Simulation summary

Within r2SCAN+rVV10, RbTlCdSe₃ in Cc, #9 (temperature: 300) is found to have a lattice thermal conductivity along [001] at room temperature obtained by solving the BTE with r2SCAN force constants of 0.25 W m-1 K-1.
Within r²SCAN, chalcopyrite BeGeN₂ (temperature: 300) is found to have a lattice thermal conductivity along [001] at room temperature obtained by solving the BTE with r2SCAN force constants of 88.37 W m-1 K-1.